gaseous MoHCl4, name: tetrachlorohydridomolybdenum | G0W0@ωB97X-D3(BJ)//ωB97X-D3(BJ) (remark: not checked against measurements) | ionization energy of occupied level 1, counted from the highest, degenerate levels grouped: 9.1 eV | ionization energy of occupied level 2, counted from the highest, degenerate levels grouped: 10.8 eV | ionization energy of occupied level 3, counted from the highest, degenerate levels grouped: 11.7 eV | ionization energy of occupied level 4, counted from the highest, degenerate levels grouped: 11.9 eV | ionization energy of occupied level 5, counted from the highest, degenerate levels grouped: 12.8 eV | ionization energy of occupied level 6, counted from the highest, degenerate levels grouped: 12.9 eV